Calculated properties

Compound; Space group; System; Method; Theoretical lowest direct band-gap energy E_dir [eV]
Hf2CN4; P-3m1, no. 164; (10-11) slab, 14.2-Å-thick slab; HSE; 3.883
Ag2TeO3; P21/c, no. 14; (0 0 1) slab, 10.8-Å-thick slab; r²SCAN; 2.276